DFT results

a-InGaZnO4, O atom (bonded to 1 In and 2 Ga; 3.48 Å from the defect) at interstitial H (charge -1; as a hydroxyl; nearest metals Ga at 2.5 Å, Ga at 2.7 Å, In at 2.8 Å, Ga at 3.2 Å and Zn at 3.2 Å) | LAK on r2SCAN geometries (remark: such values missed their lab check; a learned potential made the glass; it may ionize in a larger cell; metals trap two of the electrons, and in HSE06 such forms are almost never as stable as charge +1; includes a lasting rearrangement of the glass) | ¹⁷O C_Q 4.66 MHz